compound; symmetry; method; result
Ba₆IrPd₂ intermetallic; Pnnm; r²SCAN; "mean atoms-in-molecules (AIM) charge on Ba 0.89 e; mean atoms-in-molecules (AIM) charge on Ir -2.03 e; mean atoms-in-molecules (AIM) charge on Pd -1.65 e"
Ti₈CrBi₂ intermetallic; Immm; r²SCAN; "plasma frequency 1.77 eV; square root of the mean-square Fermi velocity 1.86 ×10⁵ m/s; λ × ρ0 32.1 ×10⁻¹⁶ Ω m²; smallest intraband plasma frequency 1.53 eV; Drude plasma energy (maximum over directions) 2.13 eV; ρλ along the most favorable axis 24.6 ×10⁻¹⁶ Ω m²"
YTi2Ru3; P4/mmm; r²SCAN; worst-axis ρ0λ 16.2 ×10⁻¹⁶ Ω m²
SrCa₂Pd₈Pt intermetallic; R3̄m; r²SCAN; "small-sphere absorption in water over the 400–700 nm range 20 μm²/μm³; small-sphere absorption in water over the 700–1350 nm range 4.9 μm²/μm³"
strontium palladium copper germanide (Sr₂Pd₄CuGe₃); P4̄m2; r²SCAN; "electric field gradient Vzz at Sr -0.73 ×10²¹ V/m²; ηQ(Sr) 0.10; Sr quadrupolar coupling magnitude 5.35 MHz; highest NQR transition frequency for Sr 0.891 MHz; electric field gradient Vzz at Cu 2.00 ×10²¹ V/m²; ηQ(Cu) 0.00"
C17H14BrNO4; P-1; r2SCAN+rVV10; atomic volume 9.7 Å³ per atom
La2Fe2Al; Cmmm; r²SCAN; "electric field gradient Vzz at La -10.8 ×10²¹ V/m²; ηQ(La) 0.24; La quadrupolar coupling magnitude 53.8 MHz; highest NQR transition frequency for La 11.5 MHz; electric field gradient Vzz at Fe 3.92 ×10²¹ V/m²; ηQ(Fe) 0.69"
K2PbSnCl6; R3; r2SCAN+rVV10; energy separation ΔE to the next valence band 1.25 eV
Sc₃AgZn₈ intermetallic; R3m; r²SCAN; "closest Zn–Zn contact distance 2.56 Å; distance between the nearest scandium and zinc atoms 2.97 Å; distance between the nearest silver and zinc atoms 3.01 Å"
calcium zirconium platinum arsenide (CaZrPt₂As₂); P6₃/mmc; r²SCAN; "unscreened Drude plasma energy 3.17 eV; lowest unscreened intraband plasma energy over electric-field directions 3.09 eV; lowest-energy plasmon 14.57 eV; fraction of incident sunlight absorbed by an opaque specimen 57 %; luminous transmittance T_lum for a 10 nm thin film 41 %; spectral width of the hyperbolic regime 0.00 eV"
SnSrSe₂F; P4/nmm; r²SCAN; "distance between the nearest strontium and fluorine atoms 2.47 Å; distance between the nearest tin and selenium atoms 2.53 Å"
Sr2MgAg4Sn3; P-4m2; r²SCAN; "Sr 4d contribution to N(EF) in states per eV per Sr atom 0.60; Ag 4d contribution to N(EF) in states per eV per Ag atom 0.068; Sn 5s contribution to N(EF) in states per eV per Sn atom 0.032; Sn 5p contribution to N(EF) in states per eV per Sn atom 0.63"